We ran r²SCAN on the V_O (q = 0) defect in SnHfO4 (space group P21212) (O-rich growth conditions) and found that its formation energy is 4.5 eV.
We ran r2SCAN+rVV10 on a neutral Bi vacancy in BiOS (space group I4/mmm) (Bi-rich) and found that its formation energy is 3.5 eV.
When a neutral Co vacancy in WCo2Ru (space group Cmcm) (Co-rich) is calculated with r²SCAN, the formation energy is 2.2 eV.
We ran r²SCAN on a neutral O vacancy in Gd2BiO2 (space group I4/mmm) (O-rich) and found that its formation energy is 6.2 eV.
When the V_O (q = 0) defect in Al3CuO6 (space group Cm) (O-rich growth conditions) is calculated with r²SCAN, the formation energy is 1.6 eV.
We ran r²SCAN on the V_N (q = 0) defect in Zr6GaN4 (space group Cmcm) (N-rich growth conditions) and found that its formation energy is 3.4 eV.
When the V_Se (q = 0) defect in Zn2Ca5Sr2As2Se6 (space group P-3m1) (Se-rich growth conditions) is calculated with r2SCAN+rVV10, the formation energy is 5.2 eV.
We ran r²SCAN on a neutral V vacancy in TiV2O7 (space group Pa-3) (V-rich) and found that its formation energy is 11.3 eV.